| Compound | Space group | Case | Method | Total magnetic moment per atom [μ_B/atom] |
|---|---|---|---|---|
| NiAs-type CrSb | P63/mmc | +1.2% biaxial strain in the (10-10) plane | GGA-PBEsol | 1.33 |